Calculated properties

formula	system	theory	pre-recoil average Bader net charge of the titanium atoms bonded to it [e]
initially bare TiN(100), then modified (added O: 8.4 per nm²)	recoil ejection of TiO4 from the surface, kick along the outward normal to the group TiO4 as a whole with ligands that it shared with its neighbours, which has 1 Ti-N and 4 O-Ti bonds to the surface and whose Ti lies 0.25 Å below the highest atom, 0.71 nm² cell at 0 K	DFT-r2SCAN	2.05